Computed values

CH₂NCH(ads) → CH₂NC(ads) + H(ads) on Si-terminated NiSi₂(111) by harmonic transition-state theory on optB88-vdW//rev-vdW-DF2 (remark: the same calculation in rev-vdW-DF2 missed its lab check on barriers) -> log₁₀(k_−1/s⁻¹), reverse step, per site with θ = 1 for each reacting adsorbate, T = 300 °C 6.2
the reaction MoOCl4* + H* → MoOCl3* + HCl* on Si-terminated Mo5Si3(110) by harmonic transition-state theory on r²SCAN+rVV10//rev-vdW-DF2 (remark: the same calculation in rev-vdW-DF2 missed its lab check on barriers; a bond is so stretched that an adsorbate may be little more than its pieces) -> log₁₀(k_−1/s⁻¹), reverse step, per site with θ = 1 for each reacting adsorbate, T = 300 °C 0.0
reaction Mo((CH3)3CN)2(HN(CH3)2)(N(CH3)2)N* → Mo((CH3)3CN)2(N(CH3)2)N* + HN(CH3)2* on Mo/N-terminated β-Mo2N(001) by harmonic transition-state theory on r²SCAN+rVV10//rev-vdW-DF2 (remark: the same calculation in rev-vdW-DF2 missed its lab check on barriers; the program warned about an electronic state; only an estimate, as no saddle converged) -> log₁₀(k_−1/s⁻¹), reverse step, per site with θ = 1 for each reacting adsorbate, T = 300 °C -1.4
the reaction SiHCH3* → CH3* + SiH* on Si-terminated TaSi2(10-12) by harmonic transition-state theory on rev-vdW-DF2 (remark: this method missed its lab check on barriers) -> log₁₀(k_−1/s⁻¹), reverse step, per site with θ = 1 for each reacting adsorbate, T = 300 °C 2.6